{"formula": "ReTe2", "sg": "Pa-3", "xc": "LDA", "net spin moment [Bohr magnetons per atom]": 0.00}